amorphous In-Zn oxide (In:Zn = 1:5), Zn atom (bonded to 4 O; 3.60 Å from the defect) at interstitial H (charge -1; as H on metal; nearest metals Zn at 1.7 Å, Zn at 1.7 Å, Zn at 2.6 Å, In at 2.6 Å and In at 3.3 Å)
functional: DFT-r2SCAN
remark: not checked against measurements; a learned potential made the glass; usually not the lowest form at this charge; without the cell's charged background, about 0.2 eV higher per unit of positive charge; with the core hole its sign may differ
initial-state contribution to the Zn 1s binding energy shift from the average over Zn atoms in the defect-free film: 0.26 eV
Zn 1s binding energy shift without final-state effects, relative to the same atom in the absence of the defect: 0.05 eV

amorphous indium gallium zinc oxide with an atomic ratio of In:Ga:Zn = 10:1:1, Zn atom (neighbours O at 1.92, 2.04 and 2.07 Å; H at 1.65 Å; nearest metal Zn at 3.22 Å; 1.65 Å from the defect) at an O vacancy holding one H (charge -1; as H on metal; the missing O was bonded to 3 In and 1 Zn; nearest metals In at 2.1 Å, In at 2.1 Å, Zn at 2.2 Å, In at 2.6 Å and Zn at 3.7 Å)
functional: DFT-r2SCAN
remark: not checked against measurements; a learned potential made the glass; it may ionize in a larger cell; metals trap two of the electrons, and in HSE06 such forms are almost never as stable as charge +1; without the cell's charged background, about 0.2 eV higher per unit of positive charge; with the core hole its sign may differ
initial-state contribution to the Zn 1s binding energy shift from the average over Zn atoms in the defect-free film: 0.46 eV
Zn 1s binding energy shift without final-state effects, relative to the same atom in the absence of the defect: 0.53 eV

amorphous indium gallium zinc oxide with an atomic ratio of In:Ga:Zn = 1:3:6, Zn atom (bonded to 4 O; 3.50 Å from the defect) at interstitial H (charge -1; as a hydroxyl; nearest metals Zn at 2.4 Å, Ga at 2.4 Å, Zn at 2.5 Å, Zn at 2.6 Å and Ga at 2.6 Å)
functional: DFT-r2SCAN
remark: not checked against measurements; a learned potential made the glass; metals trap two of the electrons, and in HSE06 such forms are almost never as stable as charge +1; includes a lasting rearrangement of the glass; without the cell's charged background, about 0.2 eV higher per unit of positive charge; with the core hole its sign may differ
initial-state contribution to the Zn 1s binding energy shift from the average over Zn atoms in the defect-free film: 0.08 eV
Zn 1s binding energy shift without final-state effects, relative to the same atom in the absence of the defect: -0.17 eV

amorphous In-Zn oxide (In:Zn = 5:1), Zn atom (bonded to 4 O; 2.30 Å from the defect) at two interstitial H from a split H2 (charge 0; as one H on metal and a hydroxyl; the metals nearest to either H are In at 1.8 Å, Zn at 2.3 Å, Zn at 2.4 Å, In at 2.8 Å and In at 2.8 Å)
functional: DFT-r2SCAN
remark: not checked against measurements; a learned potential made the glass; with the core hole its sign may differ
initial-state contribution to the Zn 1s binding energy shift from the average over Zn atoms in the defect-free film: -0.04 eV
Zn 1s binding energy shift without final-state effects, relative to the same atom in the absence of the defect: -0.03 eV

amorphous indium gallium zinc oxide with an atomic ratio of In:Ga:Zn = 2:1:3, Zn atom (bonded to 5 O; to 4 O without the defect; 2.19 Å from the defect) at an O vacancy (charge +2; the missing O was bonded to 2 Ga and 1 Zn; nearest metals Ga at 1.4 Å, Zn at 2.2 Å, Ga at 2.5 Å, Zn at 2.7 Å and Zn at 2.8 Å)
functional: DFT-r2SCAN
remark: not checked against measurements; a learned potential made the glass; includes a lasting rearrangement of the glass; without the cell's charged background, about 0.2 eV higher per unit of positive charge; with the core hole its sign may differ
initial-state contribution to the Zn 1s binding energy shift from the average over Zn atoms in the defect-free film: -0.06 eV
Zn 1s binding energy shift without final-state effects, relative to the same atom in the absence of the defect: 0.48 eV

amorphous In-Ga-Zn oxide (In:Ga:Zn = 1:3:2), Zn atom (bonded to 4 O; 2.96 Å from the defect) at an O vacancy (charge 0; the missing O was bonded to 1 Ga and 3 Zn; nearest metals Zn at 1.2 Å, Ga at 1.4 Å, Zn at 3.0 Å, Zn at 3.2 Å and Ga at 3.2 Å)
functional: DFT-r2SCAN
remark: not checked against measurements; a learned potential made the glass; includes a lasting rearrangement of the glass; with the core hole its sign may differ
initial-state contribution to the Zn 1s binding energy shift from the average over Zn atoms in the defect-free film: 0.60 eV
Zn 1s binding energy shift without final-state effects, relative to the same atom in the absence of the defect: 0.57 eV

amorphous indium gallium zinc oxide with an atomic ratio of In:Ga:Zn = 2:1:1, Zn atom (bonded to 4 O and 1 H; to 4 O without the defect; 2.10 Å from the defect) at an O vacancy with one H 2.6 Å away (charge -1; as H on metal; the missing O was bonded to 1 In, 1 Ga and 2 Zn; the metals nearest to the vacant site are Ga at 1.6 Å, In at 1.7 Å, Zn at 2.2 Å, Zn at 2.3 Å and Zn at 3.6 Å)
functional: DFT-r2SCAN
remark: not checked against measurements; a learned potential made the glass; metals trap two of the electrons, and in HSE06 such forms are almost never as stable as charge +1; without the cell's charged background, about 0.2 eV higher per unit of positive charge; with the core hole its sign may differ
initial-state contribution to the Zn 1s binding energy shift from the average over Zn atoms in the defect-free film: -0.16 eV
Zn 1s binding energy shift without final-state effects, relative to the same atom in the absence of the defect: -0.16 eV

a-InZnO (In:Zn = 1:2), Zn atom (bonded to 5 O; 3.84 Å from the defect) at an O vacancy (charge 0; the missing O was bonded to 2 In and 2 Zn; nearest metals Zn at 1.7 Å, In at 2.1 Å, In at 2.1 Å, Zn at 2.7 Å and Zn at 3.3 Å)
functional: DFT-r2SCAN
remark: not checked against measurements; a learned potential made the glass; it may ionize in a larger cell; with the core hole its sign may differ
initial-state contribution to the Zn 1s binding energy shift from the average over Zn atoms in the defect-free film: -0.26 eV
Zn 1s binding energy shift without final-state effects, relative to the same atom in the absence of the defect: -0.03 eV

amorphous In-Ga-Zn oxide (In:Ga:Zn = 4:1:1), Zn atom (neighbours O at 1.91, 1.97 and 1.99 Å; H at 1.73 Å; nearest metal In at 2.95 Å; 1.73 Å from the defect) at interstitial H (charge -1; as H on metal; nearest metals Zn at 1.7 Å, In at 1.9 Å, In at 3.1 Å, Zn at 3.2 Å and In at 3.2 Å)
functional: DFT-r2SCAN
remark: not checked against measurements; a learned potential made the glass; usually not the lowest form at this charge; without the cell's charged background, about 0.2 eV higher per unit of positive charge; with the core hole its sign may differ
initial-state contribution to the Zn 1s binding energy shift from the average over Zn atoms in the defect-free film: 0.12 eV
Zn 1s binding energy shift without final-state effects, relative to the same atom in the absence of the defect: 0.43 eV

amorphous Ga-Zn oxide (Ga:Zn = 1:5), Zn atom (with a share of the trapped electrons; neighbours O at 1.99, 2.02 and 2.31 Å; nearest metal Zn at 2.42 Å; 3.27 Å from the defect) at interstitial H (charge -1; as a hydroxyl; nearest metals Zn at 2.5 Å, Zn at 2.5 Å, Zn at 3.3 Å, Zn at 3.4 Å and Zn at 3.6 Å)
functional: DFT-r2SCAN
remark: not checked against measurements; a learned potential made the glass; it may ionize in a larger cell; metals trap two of the electrons, and in HSE06 such forms are almost never as stable as charge +1; without the cell's charged background, about 0.2 eV higher per unit of positive charge; with the core hole its sign may differ
initial-state contribution to the Zn 1s binding energy shift from the average over Zn atoms in the defect-free film: 0.47 eV
Zn 1s binding energy shift without final-state effects, relative to the same atom in the absence of the defect: 0.60 eV

a-InZnO (In:Zn = 1:1), Zn atom (bonded to 4 O; 2.61 Å from the defect) at interstitial H (charge -1; as H on metal; nearest metals In at 1.8 Å, Zn at 2.6 Å, In at 3.1 Å, Zn at 3.1 Å and Zn at 3.1 Å)
functional: DFT-r2SCAN
remark: not checked against measurements; a learned potential made the glass; usually not the lowest form at this charge; without the cell's charged background, about 0.2 eV higher per unit of positive charge; with the core hole its sign may differ
initial-state contribution to the Zn 1s binding energy shift from the average over Zn atoms in the defect-free film: -0.26 eV
Zn 1s binding energy shift without final-state effects, relative to the same atom in the absence of the defect: 0.03 eV

amorphous Ga-Zn oxide (Ga:Zn = 2:1), Zn atom (bonded to 4 O; 3.43 Å from the defect) at an O vacancy holding one H (charge -1; as H on metal; the missing O was bonded to 3 Ga; nearest metals Ga at 1.7 Å, Ga at 1.8 Å, Ga at 2.2 Å, Zn at 2.9 Å and Ga at 3.1 Å)
functional: DFT-r2SCAN
remark: not checked against measurements; a learned potential made the glass; metals trap two of the electrons; without the cell's charged background, about 0.2 eV higher per unit of positive charge; with the core hole its sign may differ
initial-state contribution to the Zn 1s binding energy shift from the average over Zn atoms in the defect-free film: -0.11 eV
Zn 1s binding energy shift without final-state effects, relative to the same atom in the absence of the defect: 0.01 eV

amorphous indium gallium zinc oxide with an atomic ratio of In:Ga:Zn = 2:1:2, Zn atom (bonded to 4 O; 2.40 Å from the defect) at interstitial H (charge -1; as a hydroxyl; nearest metals Zn at 2.3 Å, Zn at 2.4 Å, In at 2.4 Å, Zn at 2.5 Å and Ga at 3.3 Å)
functional: DFT-r2SCAN
remark: not checked against measurements; a learned potential made the glass; it may ionize in a larger cell; metals trap two of the electrons, and in HSE06 such forms are almost never as stable as charge +1; without the cell's charged background, about 0.2 eV higher per unit of positive charge; with the core hole its sign may differ
initial-state contribution to the Zn 1s binding energy shift from the average over Zn atoms in the defect-free film: 0.01 eV
Zn 1s binding energy shift without final-state effects, relative to the same atom in the absence of the defect: 0.15 eV

amorphous In-Ga-Zn oxide (In:Ga:Zn = 1:1:4), Zn atom (bonded to 3 O; to 4 O without the defect; 1.76 Å from the defect) at an O vacancy holding one H (charge -1; as H on metal; the missing O was bonded to 1 In and 2 Zn; nearest metals Zn at 1.6 Å, Zn at 1.8 Å, In at 1.8 Å, Zn at 2.8 Å and In at 2.9 Å)
functional: DFT-r2SCAN
remark: not checked against measurements; a learned potential made the glass; metals trap two of the electrons, and in HSE06 such forms are almost never as stable as charge +1; without the cell's charged background, about 0.2 eV higher per unit of positive charge; with the core hole its sign may differ
initial-state contribution to the Zn 1s binding energy shift from the average over Zn atoms in the defect-free film: 1.01 eV
Zn 1s binding energy shift without final-state effects, relative to the same atom in the absence of the defect: 0.86 eV

amorphous indium gallium zinc oxide with an atomic ratio of In:Ga:Zn = 5:1:3, Zn atom (bonded to 4 O; 2.86 Å from the defect) at an O vacancy (charge +2; the missing O was bonded to 2 In and 2 Zn; nearest metals In at 2.1 Å, Zn at 2.4 Å, In at 2.5 Å, Zn at 2.7 Å and Zn at 2.9 Å)
functional: DFT-r2SCAN
remark: not checked against measurements; a learned potential made the glass; includes a lasting rearrangement of the glass; without the cell's charged background, about 0.2 eV higher per unit of positive charge; with the core hole its sign may differ
initial-state contribution to the Zn 1s binding energy shift from the average over Zn atoms in the defect-free film: -0.16 eV
Zn 1s binding energy shift without final-state effects, relative to the same atom in the absence of the defect: -0.11 eV

a-GaZnO (Ga:Zn = 1:2), Zn atom (bonded to 4 O; 3.80 Å from the defect) at an O vacancy (charge +2; the missing O was bonded to 1 Ga and 2 Zn; nearest metals Zn at 2.0 Å, Ga at 2.0 Å, Zn at 2.2 Å, Ga at 3.2 Å and Zn at 3.2 Å)
functional: DFT-r2SCAN
remark: not checked against measurements; a learned potential made the glass; includes a lasting rearrangement of the glass; without the cell's charged background, about 0.2 eV higher per unit of positive charge; with the core hole its sign may differ
initial-state contribution to the Zn 1s binding energy shift from the average over Zn atoms in the defect-free film: -0.23 eV
Zn 1s binding energy shift without final-state effects, relative to the same atom in the absence of the defect: 0.03 eV

amorphous indium gallium zinc oxide with an atomic ratio of In:Ga:Zn = 1:2:1, Zn atom (bonded to 4 O; 3.03 Å from the defect) at interstitial H (charge +1; as a hydroxyl; nearest metals Ga at 2.5 Å, In at 2.7 Å, In at 3.0 Å, Zn at 3.0 Å and Ga at 3.1 Å)
functional: DFT-r2SCAN
remark: not checked against measurements; a learned potential made the glass; without the cell's charged background, about 0.2 eV higher per unit of positive charge; with the core hole its sign may differ
initial-state contribution to the Zn 1s binding energy shift from the average over Zn atoms in the defect-free film: -0.03 eV
Zn 1s binding energy shift without final-state effects, relative to the same atom in the absence of the defect: 0.06 eV

amorphous indium gallium zinc oxide with an atomic ratio of In:Ga:Zn = 5:1:6, Zn atom (bonded to 4 O and 1 H; to 4 O without the defect; 1.77 Å from the defect) at two interstitial H from a split H2 (charge 0; as one H on metal and a hydroxyl; the metals nearest to either H are Zn at 1.7 Å, Zn at 1.8 Å, In at 2.7 Å, Zn at 2.7 Å and Zn at 2.7 Å)
functional: DFT-r2SCAN
remark: not checked against measurements; a learned potential made the glass; with the core hole its sign may differ
initial-state contribution to the Zn 1s binding energy shift from the average over Zn atoms in the defect-free film: 0.40 eV
Zn 1s binding energy shift without final-state effects, relative to the same atom in the absence of the defect: -0.01 eV

amorphous InGaZnO4, Zn atom (with a share of the trapped electrons; neighbours O at 2.08, 2.08, 2.08 and 2.30 Å; nearest metal Zn at 2.53 Å; 1.79 Å from the defect) at an O vacancy with one H 3.5 Å away (charge -1; as H on metal; the missing O was bonded to 3 In and 1 Zn; the metals nearest to the vacant site are Zn at 1.5 Å, Zn at 1.7 Å, Zn at 1.8 Å, Zn at 2.4 Å and Zn at 3.2 Å)
functional: DFT-r2SCAN
remark: not checked against measurements; a learned potential made the glass; metals trap two of the electrons, and in HSE06 such forms are almost never as stable as charge +1; includes a lasting rearrangement of the glass; without the cell's charged background, about 0.2 eV higher per unit of positive charge; with the core hole its sign may differ
initial-state contribution to the Zn 1s binding energy shift from the average over Zn atoms in the defect-free film: 0.64 eV
Zn 1s binding energy shift without final-state effects, relative to the same atom in the absence of the defect: 0.62 eV

a-GaZnO (Ga:Zn = 1:1), Zn atom (bonded to 4 O; 3.62 Å from the defect) at an O vacancy holding one H (charge -1; as H on metal; the missing O was bonded to 1 Ga and 2 Zn; nearest metals Zn at 1.5 Å, Zn at 2.1 Å, Ga at 2.7 Å, Ga at 2.9 Å and Ga at 3.4 Å)
functional: DFT-r2SCAN
remark: not checked against measurements; a learned potential made the glass; metals trap two of the electrons; without the cell's charged background, about 0.2 eV higher per unit of positive charge; with the core hole its sign may differ
initial-state contribution to the Zn 1s binding energy shift from the average over Zn atoms in the defect-free film: -0.12 eV
Zn 1s binding energy shift without final-state effects, relative to the same atom in the absence of the defect: -0.09 eV

a-InZnO (In:Zn = 1:3), Zn atom (bonded to 4 O; 3.95 Å from the defect) at an O vacancy holding one H (charge +1; as H on metal; the missing O was bonded to 3 In and 1 Zn; nearest metals In at 2.0 Å, In at 2.3 Å, Zn at 2.6 Å, In at 2.7 Å and In at 3.6 Å)
functional: DFT-r2SCAN
remark: not checked against measurements; a learned potential made the glass; without the cell's charged background, about 0.2 eV higher per unit of positive charge; with the core hole its sign may differ
initial-state contribution to the Zn 1s binding energy shift from the average over Zn atoms in the defect-free film: 0.17 eV
Zn 1s binding energy shift without final-state effects, relative to the same atom in the absence of the defect: 0.30 eV

amorphous indium gallium zinc oxide with an atomic ratio of In:Ga:Zn = 1:4:1, Zn atom (with a share of the trapped electrons; neighbours O at 2.06, 2.16, 2.21, 2.22 and 2.41 Å; nearest metal Ga at 2.56 Å; 5.58 Å from the defect) at interstitial H (charge -1; as a hydroxyl; nearest metals Ga at 2.4 Å, Ga at 2.6 Å, Zn at 2.7 Å, Ga at 2.8 Å and In at 3.0 Å)
functional: DFT-r2SCAN
remark: not checked against measurements; a learned potential made the glass; it may ionize in a larger cell; metals trap two of the electrons, and in HSE06 such forms are almost never as stable as charge +1; without the cell's charged background, about 0.2 eV higher per unit of positive charge; with the core hole its sign may differ
initial-state contribution to the Zn 1s binding energy shift from the average over Zn atoms in the defect-free film: 0.27 eV
Zn 1s binding energy shift without final-state effects, relative to the same atom in the absence of the defect: 0.08 eV

amorphous indium gallium zinc oxide with an atomic ratio of In:Ga:Zn = 1:1:2, Zn atom (bonded to 4 O; 3.14 Å from the defect) at an O vacancy (charge +2; the missing O was bonded to 1 Ga and 2 Zn; nearest metals Zn at 2.4 Å, Zn at 2.5 Å, Ga at 3.0 Å, Zn at 3.1 Å and Ga at 3.3 Å)
functional: DFT-r2SCAN
remark: not checked against measurements; a learned potential made the glass; without the cell's charged background, about 0.2 eV higher per unit of positive charge; with the core hole its sign may differ
initial-state contribution to the Zn 1s binding energy shift from the average over Zn atoms in the defect-free film: -0.15 eV
Zn 1s binding energy shift without final-state effects, relative to the same atom in the absence of the defect: -0.10 eV

a-InZnO (In:Zn = 2:1), Zn atom (bonded to 4 O; 3.76 Å from the defect) at an O vacancy holding two H (charge +2; as one H on metal and a hydroxyl; the missing O was bonded to 4 In; nearest metals In at 2.1 Å, In at 2.3 Å, In at 2.3 Å, In at 2.7 Å and Zn at 3.7 Å)
functional: DFT-r2SCAN
remark: not checked against measurements; a learned potential made the glass; without the cell's charged background, about 0.2 eV higher per unit of positive charge; with the core hole its sign may differ
initial-state contribution to the Zn 1s binding energy shift from the average over Zn atoms in the defect-free film: -0.22 eV
Zn 1s binding energy shift without final-state effects, relative to the same atom in the absence of the defect: -0.03 eV